Simulation summary

compound	system	theory	remark	isotropic ⁶⁷Zn hyperfine coupling constant [MHz]	principal value of A(⁶⁷Zn) with the smallest magnitude [MHz]	zinc-67 principal hyperfine parameter A of intermediate magnitude [MHz]	largest-magnitude principal value of the ⁶⁷Zn hyperfine tensor [MHz]
glassy InGaZnO4	Zn atom (neighbours O at 1.93, 1.97, 2.13 and 2.26 Å; nearest metal Ga at 2.73 Å; 1.88 Å from the defect) at an O vacancy (charge +1; the missing O was bonded to 1 In, 1 Ga and 1 Zn; nearest metals Zn at 1.9 Å, Ga at 2.0 Å, In at 2.6 Å, Ga at 2.6 Å and In at 2.9 Å)	HSE06 on r²SCAN geometries	not checked against measurements; a learned potential made the glass; it may ionize in a larger cell; the isotropic part lacks core polarization; this form is never the stable one in HSE06	82.5	75.3	75.8	96.4